DFT results

Formula	Symmetry	Functional	Result
Cs3TbTm2Se6	C2/m	r2SCAN+rVV10	m_h* along b 0.54 m₀; hole effective mass along a 0.54 m₀; out-of-plane hole effective mass (⊥ ab) 4.1 m₀
MgZn2F6	P42/mnm	DFT (r2SCAN)	in-plane (ab) hole effective mass 3.0 m₀; c-axis hole effective mass 4.7 m₀
VSbSe4	C2/m	r2SCAN+rVV10	valence-band hole effective mass at an angle of 3° to the reciprocal axis a* 0.19 m₀; m_h* along b 1.6 m₀; hole eff. mass (3° from c) 2.9 m₀
BaSi2O2N2	Cmc21	DFT (r2SCAN)	hole effective mass along a 2.6 m₀; m_h* along b 2.7 m₀; c-axis hole effective mass 3.2 m₀
Ba₇Nb₄MoO₂₀	P3m1, trigonal	DFT (r2SCAN)	in-plane (ab) hole effective mass 3.3 m₀
Cu₂ZnO₄	I4₁/a, tetragonal	DFT (r2SCAN)	in-plane (ab) hole effective mass 3.0 m₀; c-axis hole effective mass 2.6 m₀
Cs₂LiLuBi₂	Ibam, orthorhombic	r2SCAN+rVV10	hole effective mass along a 0.52 m₀; c-axis hole effective mass 0.70 m₀; m_h* along b 15 m₀
FrNiPdF₅	Imma, orthorhombic	r2SCAN+U	hole effective mass along a 0.54 m₀; c-axis hole effective mass 15 m₀; m_h* along b 24 m₀
NaGaWO5	C2/c	DFT (r2SCAN)	hole effective mass at 20° from the normal to the ab plane 2.7 m₀; m_h* along b 4.9 m₀; hole mass 20° off the a-axis 6.0 m₀
NaSCN·2H₂O	P1̄, triclinic	r2SCAN+rVV10	effective hole mass 2° away from the [110] direction 2.7 m₀; hole effective mass at 6° from the normal to the ab plane 10 m₀; effective hole mass 6° away from the [11̄0] direction 41 m₀
Na₂AgMnF₈	Cmmm, orthorhombic	r2SCAN+U	c-axis hole effective mass 1.5 m₀; hole effective mass along a 7.1 m₀
C₁₂H₈MnN₁₀	P1̄, triclinic	r2SCAN+rVV10	hole effective mass along a 15 m₀
RbNa₂LiH₄	Cmcm, orthorhombic	DFT (r2SCAN)	hole effective mass along a 1.2 m₀; c-axis hole effective mass 3.0 m₀; m_h* along b 8.2 m₀
C9H14CdN3NaO10	P-1	r2SCAN+rVV10	effective hole mass 17° away from the [111] direction 12 m₀; effective hole mass 7° away from the [11̄0] direction 17 m₀
Ag₂CuZnCl₆	P1, triclinic	DFT (r2SCAN)	effective hole mass 11° away from the [101] direction 1.2 m₀; effective hole mass 16° away from the [101̄] direction 3.0 m₀; hole effective mass at 13° from the normal to the ac plane 9.6 m₀
GdBiO₂I₂	P4mm, tetragonal	r2SCAN+rVV10	in-plane (ab) hole effective mass 0.48 m₀